Computed values

Task: estimate the HSE06 hybrid DFT result for diffusion of interstitial Si in zinc blende CdTe (+2 charge state).
Answer: migration barrier (in all three dimensions) 0.77 eV

Q: What does RPA+ on r2SCAN's orbitals give for diffusion of interstitial As in diamond-cubic Si (+1 charge state) (remark: In r2SCAN a form with the displaced host atom further from the guest, or the host further rearranged, lies up to 0.1 eV below the lowest compact form; In this method r2SCAN's two structures are level within 0.03 eV, so they probably aren't its own minimum and saddle, and its own barrier may be higher)?
A: The migration barrier (in all three dimensions) is 0.00 eV.

Task: estimate the CCSD(T) embedded in RPA+ result for Fe migration by the interstitial mechanism in ZnO (wurtzite, charge +3, unpaired electrons: 5) (remark: In r2SCAN a form with the displaced host atom further from the guest, or the host further rearranged, lies up to 0.3 eV below the lowest compact form; this method missed its lab check).
Answer: migration barrier (within the (0 0 1) plane) 1.30 eV

Q: What does HSE06 on a learned potential's paths give for diffusion of interstitial Mg in MgLa2GeO6 [R-3, No. 148] (ion charge: 2, path: the easiest)?
A: The migration barrier is 0.30 eV.

Q: What does HSE06 hybrid DFT give for diffusion of interstitial P in orthorhombic YF3 (+5 charge state) (remark: 1 of the search's elastic bands or relaxations gave no result, which could hide a lower path)?
A: The migration barrier (along [0 1 0]) is 2.88 eV.

Task: estimate the RPA+ on r2SCAN's orbitals result for diffusion of interstitial In in wurtzite GaN (+3 charge state) (remark: In r2SCAN a form with the displaced host atom further from the guest, or the host further rearranged, lies up to 0.3 eV below the lowest compact form; this method missed its lab check).
Answer: migration barrier (within the (0 0 1) plane) 1.11 eV

Q: What does r2SCAN meta-GGA give for Be migration by the interstitial mechanism in SiC (4H, charge +2) (remark: this method missed its lab check)?
A: The migration barrier (within the (0 0 1) plane) is 1.93 eV.

Task: estimate the HSE06 hybrid DFT result for Ar migration by the interstitial mechanism in ZrSiO4 [I41/amd] (zircon-type, charge 0) (remark: In r2SCAN a form with the displaced host atom further from the guest, or the host further rearranged, lies up to 0.2 eV below the lowest compact form).
Answer: migration barrier (along [0 0 1]) 0.02 eV

Task: estimate the r2SCAN meta-GGA result for diffusion of interstitial S in zinc blende BN (+2 charge state, unpaired electrons: 2) (remark: If the spin changes on the way, to 0 unpaired electrons, the barrier in r2SCAN could be as low as 4.10 eV; If the spin changes on the way, to 0 unpaired electrons, the barrier in HSE06 could be as low as 4.08 eV; this method missed its lab check).
Answer: migration barrier (in all three dimensions) 4.83 eV

Task: estimate the HSE06 on a learned potential's paths result for diffusion of interstitial Mg in ordered Mg0.5Cd0.5Te [Pmc2_1, No. 26] (ion charge: 2, path: the easiest).
Answer: migration barrier 0.43 eV

Task: estimate the HSE06 on a learned potential's paths result for diffusion of interstitial Cd in ordered CdTe0.75Se0.25 [P-43m, No. 215] (ion charge: 2, path: the easiest).
Answer: migration barrier 0.56 eV

Q: What does r2SCAN meta-GGA give for diffusion of interstitial Fe in wurtzite BeO (neutral, unpaired electrons: 2) (remark: this method missed its lab check)?
A: The migration barrier (within the (0 0 1) plane) is 0.56 eV.